Computed values

When Hf₃SnO₈ in #38 (on the lattice of Hf3TiO8) is calculated with PBE0, the computed smallest direct gap is 5.697 eV.
We ran PBE0 on h-ScN in P63/mmc (started as P63/mmc) and found that its computed smallest direct gap is 3.009 eV. As measured, ScN (rock-salt, Fm-3m) has a smallest direct gap of 2.1 eV.
When cubic rubidium hexaiodotellurate is calculated with HSE06@PBE, the computed smallest direct gap is 2.207 eV.
When CaMgOS in R3m (at 5 GPa) is calculated with LAK, the computed smallest direct gap is 3.298 eV.
When ordered K₀.₄Na₀.₆Br in #139 (on the lattice of K2Na3Cl5) is calculated with HSE06, the computed smallest direct gap is 5.829 eV.
We ran PBEsol on Mg₂Cd₂CaZnO₆ in #8 and found that its computed smallest direct gap is 1.274 eV.
When ordered LiCl₀.₇₅Br₀.₂₅ in #65 is calculated with HSE06@PBE, the computed smallest direct gap is 6.565 eV.
When AlB2P2As in Imm2 (-1% uniaxial strain along [010]) is calculated with HSE06@PBE (remark: doubtful: the step to a band edge, which was taken from another method's bands, may not hold here), the computed smallest direct gap is 1.121 eV.